| Formula | Symmetry | System | Theory | Result |
|---|---|---|---|---|
| Sn4GeSe5 | #166 | - | PBEsol | formation energy -0.40 eV/atom |
| baddeleyite-type NbNO | - | - | r2SCAN | formation energy -1.99 eV/atom |
| WReS3Se | #156 | - | rVV10 | density of states within about 0.2 eV of the Fermi level 0.479 states/eV per atom; shear modulus (Hill average) 31.18 GPa; Young's modulus (Hill average) 77.94 GPa; elastic constant C11 165.5 GPa; elastic constant C12 25.96 GPa; elastic constant C13 23.18 GPa |
| BaScAgS2Se | Cmcm | at 2 GPa | DD-PBE0 | computed smallest direct gap 2.101 eV |